A free-standing 2D crystal of CdTiBr3Cl3 was studied in HSE03, where its IP equals 7.9 eV. Within r2SCAN, Pb3SSeTe in P3m1 (remark: doubtful: it includes the strain energy of another functional's geometry) is found to have a formation energy per atom of -0.6 eV atom⁻¹.